zinc-blende ZnS(110) with one H2S per outermost Zn, two thirds intact and one third as SH + H, surface S atom (bonded to 2 H; donating 2 H bonds to S; 1.9 Å above the adsorbate-free surface's top heavy atom) beside reacted EtSH (bonded to the surface, from which H2S came loose), areal coverage of 0.82 per square nanometer
functional: PBEsol ΔSCF on r²SCAN+rVV10 geometries
remark: its lab check passed, but had no case like this; the surface is metastable, as it has a lower form; other products may be lower
S 2p3/2 core ionization energy (relative to the vacuum level of the surface with no adsorbate, calibrated using one experimental peak): 168.05 eV
S 2p3/2 binding energy shift relative to the substrate peak: 1.57 eV

α-cristobalite SiO2(101) with 2.4 OSiMe3 and 2.4 OH per nm², S atom (in Cl2OS; bonded to O and 2 Cl, and to C of the surface) of reacted SOCl2 (turned into CH3Cl2OS (with CH3 from the slab, on Si)), coverage 0.61 per nm²
functional: HSE06 ΔSCF on r²SCAN+rVV10 geometries
remark: its lab check passed, but had no case like this; one of several forms of this termination; other products may be lower; less sure, as electrons probably drifted into a level that the hole pulls down
S 2p3/2 core ionization energy (relative to the vacuum level of the surface with no adsorbate, calibrated using one experimental peak): 171.94 eV

uncovered (110) face of tungsten, S atom (bonded to 4 W of the surface) of reacted SOCl2 (split into S (on W), O (on W) and 2 × Cl (on W)), areal coverage of 0.88 per square nanometer
functional: RPBE ΔSCF on r²SCAN+rVV10 geometries
remark: its lab check passed, but had no case like this; other products may be lower
binding energy of the S 2p3/2 photoemission line (zero at the Fermi level, calibrated using one measured line): 162.01 eV